Simulation summary

DFT-PBEsol run on CaZn2 (P63/mmc), Mg substituting for Zn (6-fold site), 1 in 24 finished: electronic density of states near the Fermi level (within about 0.4 eV) = 0.476 states/eV per atom